Computed values

amorphous SiO2/HfO2 with an oxide layer of 75% Ba and 25% W; r2SCAN (remark: a learned potential made the glass); Vth change: -1.11 V; thickness increase: 3.43 Å; energy per cation relative to the crystalline oxide: -1.37 eV